Calculated properties

Bi-doped Al Σ5 (210)[001] symmetric tilt grain boundary (fcc) (substitutional at an Al site 2.0 Å from the GB plane, one solute per 0.89 nm²) was studied in DFT (r2SCAN) (remark: this method missed its lab check), where its segregation energy relative to a substitutional site in bulk Al (negative = favorable segregation) equals -1.04 eV. Within DFT (r2SCAN), interfacial Si in the Al(111)/Ti-TiN(111) coincidence interface (Ti-terminated TiN) (substituting for Al 3.6 Å from the interface plane, one solute atom per 0.90 nm², matched at 13:12 surface cells, rotated by 16.1°, TiN strained by -1.7% and -1.7%) (remark: not checked against measurements; an idealized interface, with no sites tried inside the TiN) is found to have a segregation energy relative to a substitutional site in bulk Al (negative = favorable segregation) of -0.32 eV.